With r2SCAN+D3(BJ)-ATM, we obtain for the (100) surface of ruthenium diboride (RuB2) (Pmmn) (thickness t = 8.5 Å) (remark: doubtful: it includes the strain energy of another functional's geometry) a surface energy of 2.92 J m⁻². As measured, Co (Fm-3m) has a mean surface energy of 2.282 J/m² (high temperature, near melting point). With EAM (force field), we obtain for the (111) surface of cobalt metal (Co) (Fm-3m) (thickness t = 18.3 Å) a surface energy of 1.95 J m⁻². With r2SCAN+SOC, we obtain for the (001) IrPtSi2 surface (P2_1/m) (thickness t = 12.1 Å) (remark: doubtful: it includes the strain energy of another functional's geometry) a surface energy of 2.09 J m⁻². With PBE, we obtain for the (001) surface of niobium monohydride (NbH) (I4/mmm) (thickness t = 9.8 Å) (remark: doubtful: it includes the strain energy of another functional's geometry) a surface energy of 2.41 J m⁻². Calculations on the (10-10) alpha-nickel sulphide surface (P6_3/mmc) (thickness t = 11.9 Å) with PBE yield a surface energy of 0.45 J m⁻². Calculations on the (010) NbMo surface (Cmmm) (thickness t = 9.1 Å) with PET-OMAD-S (machine-learned potential) yield a surface energy of 2.55 J m⁻². Calculations on the (100) surface of HfZrO4 (Pmmn) (5.4 Å film) with MACE-MPA-0 (machine-learned potential) yield a surface energy of 1.55 J m⁻². With PBEsol, we obtain for the (110) SrCaTe2 surface (P4/mmm) (thickness t = 12.9 Å) a surface energy of 0.33 J m⁻². With MACE-MPA-0 (machine-learned potential), we obtain for the (10-10) Hf2CrN3 surface (P-3m1) (thickness t = 8.2 Å) a surface energy of 2.28 J m⁻². With SevenNet-0 (machine-learned potential), we obtain for the (001) MgGeO2 surface (Pnma) (thickness t = 10.1 Å) a surface energy of 0.34 J m⁻². Calculations on the (010) TaVO5 surface (P2_1/m) (thickness t = 7.4 Å) with rSCAN (remark: doubtful: it includes the strain energy of another functional's geometry) yield a surface energy of 0.63 J m⁻². Calculations on the (010) surface of tin(IV) oxide (SnO2) (Pbca) (thickness t = 4.8 Å) with r²SCAN (remark: doubtful: it includes the strain energy of another functional's geometry) yield a surface energy of 1.31 J m⁻². As measured, Mo (Im-3m) has a mean surface energy of 1.96 J/m² (at melting point). With PET-MAD-S 1.6 (machine-learned potential), we obtain for the (111) surface of molybdenum (Mo) (thickness t = 6.3 Å) a surface energy of 3.25 J m⁻². Calculations on the (100) rutile germanium oxide surface (P4_2/mnm) (thickness t = 11.0 Å) with MACE-MPA-0 (machine-learned potential) yield a surface energy of 0.90 J m⁻². With PET-OMAD-S (machine-learned potential), we obtain for the (010) WMoO4 surface (Cmmm) (thickness t = 3.5 Å) a surface energy of 1.42 J m⁻². Calculations on the (11-20) surface of Sr2PtAgAs2 (P-6m2) (6.5 Å film) with PET-OMat-S (machine-learned potential) yield a surface energy of 0.77 J m⁻². Calculations on the (001) surface of iron diantimonide (FeSb2) (Pnnm) (thickness t = 7.8 Å) with MACE-MPA-0 (machine-learned potential) yield a surface energy of 0.94 J m⁻². As measured, Fe (phase not stated) has a mean surface energy of 2.1 J/m² (generally measured just below melting point). With PBEsol, we obtain for the (001) surface of Fe (Fm-3m) (7.3 Å film) (remark: doubtful) a surface energy of 3.19 J m⁻². Calculations on the (010) BeCd2SSe2 surface (Imm2) (thickness t = 18.4 Å) with PBEsol (remark: doubtful: it includes the strain energy of another functional's geometry) yield a surface energy of 0.39 J m⁻². Calculations on the (101) φ-AgIn2 surface (I4/mcm) (thickness t = 4.5 Å) with PET-MAD-S 1.6 (machine-learned potential) yield a surface energy of 0.61 J m⁻². With PBEsol, we obtain for the (010) surface of Fe3Al2Si3 (P-1) (11.8 Å film) a surface energy of 2.06 J m⁻². With r²SCAN, we obtain for the (110) MnFeNi surface (Pmmm) (thickness t = 4.0 Å) (remark: doubtful: it includes the strain energy of another functional's geometry) a surface energy of 1.69 J m⁻². Measurements on the (110) surface of GaP (F-43m) find a surface energy of 1.9 J/m² (zinc-blende, (110) face). With PBEsol, we obtain for the (110) surface of gallium monophosphide (GaP) (thickness t = 15.4 Å) a surface energy of 0.89 J m⁻². With PBE, we obtain for the (100) RbAuO2 surface (Cmcm) (thickness t = 4.7 Å) (remark: doubtful: it includes the strain energy of another functional's geometry) a surface energy of 0.18 J m⁻².